Calculated properties

[r²SCAN] SiV7 (I4/mmm, no. 139): real part of the relative permittivity at 633 nm = 3.4, dielectric loss factor ε″ at 633 nm wavelength = 18
[r²SCAN] B4CW6 (Pbam, no. 55): N(EF) with SOC = 0.28 per eV per atom, cohesive energy per atom with spin-orbit coupling (SOC) = 7.31 eV per atom
[r²SCAN] AuBr2Ca6N3 (P-3m1, no. 164): energy separation ΔE to the next valence band = 0.00 eV
[r²SCAN] Ga2YZn4 (Cmmm, no. 65): Y 4d orbital occupancy per atom = 2.3, occupied Y 4d band centre relative to EF = -2.55 eV, Zn 3d orbital occupancy per atom = 10, occupied Zn 3d band centre relative to EF = -7.93 eV, Ga 4s orbital occupancy per atom = 1.3, occupied Ga 4s band centre relative to EF = -7.30 eV
[r²SCAN] Hf2ScZn (I4/mmm, no. 139): cohesive energy per atom with spin-orbit coupling (SOC) = 4.52 eV per atom
[r²SCAN] Au4GeLa2Sn3 (P-4m2, no. 115): lightness (L*) = 79, redness (a*) = 0.00, yellowness (b*) = 0.00, chroma in the CIE L*a*b* colour space = 1
[r²SCAN] IrTa8 (I4/mmm, no. 139): shear modulus = 67.1 GPa, Young's modulus = 183 GPa, Poisson ratio (ν) = 0.36, D_calc = 17.3 g/cc, bulk modulus = 222 GPa, universal elastic anisotropy (AU) = 0.09
[r²SCAN+rVV10] As4Ba3Ti (Pnma, no. 62): Ba 5p orbital occupancy per atom = 6.0, Ba 5p-band center vs. VBM (occupied states) = -13.06 eV, Ti 3d orbital occupancy per atom = 2.8, Ti 3d-band center vs. VBM (occupied states) = -1.36 eV, As 4s orbital occupancy per atom = 1.7, As 4s-band center vs. VBM (occupied states) = -9.59 eV
[r²SCAN+U] GaMgMnO4 (P4122, no. 91): shear modulus = 72.5 GPa, Young's modulus = 190 GPa, Poisson ratio (ν) = 0.31, D_calc = 4.75 g/cc, bulk modulus = 167 GPa, universal elastic anisotropy (AU) = 1.0
[r²SCAN] LaZn7 (Immm, no. 71): average Bader volume per La atom = 23.0 Å³, average Bader volume per Zn atom = 16.7 Å³
[r²SCAN] C2Mn3 (R-3c, no. 167): single-crystal elastic constant C11 = 375 GPa, single-crystal elastic constant C12 = 194 GPa, single-crystal elastic constant C13 = 162 GPa, single-crystal elastic constant C33 = 384 GPa, single-crystal elastic constant C44 = 128 GPa, single-crystal elastic constant C14 = 11.7 GPa
[r²SCAN+U] FeGeO6Sb (P-31c, no. 163): rate of change of the band gap with pressure = 20.0 meV/GPa, computed volume deformation potential of the band gap aV = -3.82 eV, computed direct-gap volume deformation potential aV = -3.82 eV, volume dependence of the magnetic moment, ∂ln m/∂ln V = 0.00, bulk modulus = 191 GPa